{"formula": "CrSBr", "sg": "Pmmn", "case": "start: r²SCAN", "xc": "DFT (r²SCAN)", "band gap of the r2SCAN starting point for G0W0 [eV]": 1.01}